K2Zn2O3 (P21/c) was studied in DFT-r2SCAN, where its magnetic moment equals 0.0 Bohr magnetons per atom.

hexagonal TaB2 was studied in DFT-r2SCAN, where its theoretical density equals 12.30 g/cm3, its atomisation energy per atom equals 7.46 eV/atom and its total DOS at the Fermi energy equals 0.31 per eV per atom. When it is measured, the density is 12.5 g/cm³ (given as specific gravity) and the cohesive energy is 7.37 eV per atom (hexagonal, atomization energy from thermochemical data at 298 K).

Within r2SCAN+rVV10, PdNb2 (Fmmm, #69) is found to have a largest principal value of the plasma frequency tensor of 7.37 eV and a plasma frequency anisotropy (ωp,max − ωp,min) of 2.26 eV.

Within DFT-PBEsol, CsCdSbS3O12 (P63, #173) is found to have a calculated direct band gap of 3.92 eV.